DFT results

* tetragonal MgNb$_2$Pd$_9$ (space group P4/mmm, #123): r2SCAN meta-GGA average interband contribution to Im(ε) in the 800–2500 nm range 37
* Na2SrZrF8 (space group I-4): r2SCAN meta-GGA ⟨V$_{Bader}$⟩(Na) 8.7 Å3, ⟨V$_{Bader}$⟩(Sr) 16.3 Å3, ⟨V$_{Bader}$⟩(Zr) 9.4 Å3, ⟨V$_{Bader}$⟩(F) 15.4 Å3